When In₄AlAsSb₄ in #160 is calculated with hybrid DFT (HSE06), the formation energy is -0.23 eV per atom.

When AgCuHgSiSe₄ in #82 is calculated with hybrid DFT (HSE06) (remark: doubtful: it includes the strain energy of another functional's geometry), the formation energy is -0.39 eV per atom.

When ordered In₀.₂₅Ga₀.₇₅N in #25 is calculated with WC (remark: doubtful: it includes the strain energy of another functional's geometry), the formation energy is -0.34 eV per atom.

When YZn₂Ge₂ in #164 is calculated with MS2 (remark: doubtful: it includes the strain energy of another functional's geometry), the formation energy is -0.37 eV per atom.

We ran DFT (PBEsol) on MgGa2S3Se in P1 and found that its formation energy is -0.88 eV per atom.

When InBiTe₂ in #160 is calculated with hybrid DFT (HSE06), the formation energy is -0.25 eV per atom.

When La3LuCu4O4 in I4mm is calculated with DFT (r2SCAN), the formation energy is -1.90 eV per atom.

When CdGaAsS in #160 is calculated with WC (remark: doubtful: it includes the strain energy of another functional's geometry), the formation energy is -0.47 eV per atom.